{"formula": "wurtzite CoO(0001) with 5.7 bridging OH per nm² (a model of cobalt's native oxide)", "case": "bis(ethylcyclopentadienyl)ruthenium adsorbed on a full inhibitor layer of acetylacetone (enol) (bound by Hacac + OH* → C5H7O2* + H2O; 2.8 per nm²), less one molecule per cell,, 1.40 nm² cell, gas at 10 Pa", "xc": "transition-state theory on rev-vdW-DF2//r²SCAN+rVV10", "remark": "not checked against measurements; this method nearly closes the oxide's gap; with estimated vibrations", "log10 of the equilibrium fractional coverage of the molecular (non-dissociated) precursor state at 250 °C, ignoring its reactions": -8.4}
{"formula": "α-cristobalite SiO2(101) surface with 4.9 single silanol groups per nm²", "case": "cell's unreacted O-H bonds (3, held in place) around the step O-H* + HfBr4 → O-HfBr3* + HBr, 1.6 nm² cell", "xc": "PBEsol Born charges", "remark": "not checked against measurements; the product may have lower forms; rough, from few k-points", "summed IR stretch intensity (after the step, E ⊥ surface) [km/mol]": 30}
{"formula": "In4AsP3", "sg": "P-43m, no. 215", "case": "B_{i}, an ordered alloy", "xc": "r²SCAN+rVV10", "remark": "the spin is unsure; a lower state may be missing", "N_unpaired (q = +3)": 0.0, "N_unpaired (q = +1)": 0.0, "N_unpaired (q = 0)": 1, "local magnetic moment on the B atom in charge state 0, within its PAW sphere [Bohr magnetons]": 0.10}
{"formula": "single gas-phase pair of neutral Fe and Pb atoms", "case": "lowest electronic state found, classical scattering by the repulsive part of the potential, by centre-of-mass energy", "xc": "scalar-relativistic Hartree-Fock", "remark": "not checked against measurements", "diffusion cross section at 100 eV [Å²]": 4.98, "diffusion cross section at 300 eV [Å²]": 3.07, "diffusion cross section at 1000 eV [Å²]": 1.67, "diffusion cross section at 3000 eV [Å²]": 0.919}
{"formula": "short-circuited metal-insulator-metal stack (metal: Ni(110), insulator: wurtzite AlN(0001))", "case": "8 cation planes thick, fcc Ni strained to fit the film, abrupt single-domain model", "xc": "r²SCAN+rVV10", "remark": "not checked against measurements", "minimum principal strain of the electrode matched to the film (tensile positive) [%]": -3.7, "max. principal electrode strain for lattice matching to the film (tensile > 0) [%]": 1.7}
{"formula": "amorphous HfO2 with 6.7 F per nm²", "case": "reaction Hf(NMe2)2* + 2 F* → Hf vacancy + HfF2(NMe2)2(g) at a top Hf atom (originally bonded to 5 F and 1 O), 1.19 nm² cell", "xc": "HSE06-D3(BJ)//r²SCAN+rVV10", "remark": "not checked against measurements; one patch of a glass that a learned potential made; the surface is metastable, as it has a lower form", "desorption energy (E_des) of the etch product [eV]": 4.89}
{"formula": "phosphosilicate glass with one P to eight Si (modelled as Si32P4O74)", "case": "reaction Si-O + H2 → Si-H + H-O of one molecule with one Si-O bond, at one 1.63 Å bond picked for a low transition state, with the attacked Si bonded to 4 O, and the leaving O to 2 Si at an angle of 127° to the bond", "xc": "r²SCAN+rVV10", "remark": "barely checked against measurements; the glass is a bond-switching model; probably about 0.2 eV too low, to judge by coupled cluster on molecules", "transition state energy ETS (referenced to the free gas and pristine glass) [eV]": 2.01, "reaction barrier measured from the molecule's most stable state beside the bond [eV]": 2.12}
{"formula": "orthorhombic Pca2_1 ZrO2 with Y and Ge on 12.5% and 6.25% of the cation sites and compensating V_O on 3.12% of the O sites", "case": "stress-free, one quasi-random Zr26Y4Ge2O62 cell", "xc": "GGA-PBEsol", "mean static dielectric constant at fixed strain": 32.9, "long-axis (a) static dielectric constant, strain-clamped": 22.8, "low-frequency dielectric constant along [010], clamped cell": 28.9, "static dielectric constant along the polar c axis at fixed strain": 47.1}
{"formula": "aqueous equilibrium [Au(SO3)(H2O)]⁻ + SO3²⁻ ⇌ [Au(SO3)2]³⁻ + H2O", "case": "ligand, in any protonation state: sulfite", "xc": "r²SCAN-D4/SMD//B3LYP-D4 with no outer waters", "remark": "the same calculation in ωB97M-V/SMD missed its lab check; the method's mean absolute error on like measurements is 8.8 log units", "log10 K_assoc at T = 25 °C": 17.8}
{"formula": "CHCCH adsorbate on W(110)", "xc": "RPBE//rev-vdW-DF2", "remark": "the same calculation in rev-vdW-DF2 missed its lab check", "E_f (vs. CH4(g), H2(g)) [eV]": 2.80}
{"formula": "amorphous InGaZnO_x (In/Ga/Zn molar ratio 1/1/4)", "case": "O atom (bonded to 2 In and 2 Zn; 3.37 Å from the defect) at an O vacancy holding two H (charge +2; as one H on metal and a hydroxyl; the missing O was bonded to 4 Zn; nearest metals Zn at 2.0 Å, Zn at 2.3 Å, Zn at 2.3 Å, Zn at 2.3 Å and Zn at 3.5 Å)", "xc": "HSE06 on r²SCAN geometries", "remark": "such values missed their lab check; a learned potential made the glass", "¹⁷O quadrupolar coupling constant C_Q [MHz]": -2.23}
{"formula": "product complex of the gas-phase reaction MoH2Cp2 + Si(OSiH3)3 → MoHCp2 + SiH(OSiH3)3", "case": "doublet; second reactant: a molecular model of an E′ centre, which is a threefold Si with an unpaired electron; surface modeled: silica", "xc": "ωB97X-D3(BJ)", "S − ΣS(free reactants) at 298 K, 1 bar [J/(mol K)]": -173.8, "total Hirshfeld charge of the reactant 1 fragment [e]": 0.01, "sum of atomic spin populations over the first reactant": 1.00}